We ran DFT (PBE) on MgCdSSe (space group P3m1, No. 156) (at 4 GPa) and found that its calculated lowest direct band-gap energy E_dir is 1.530 eV.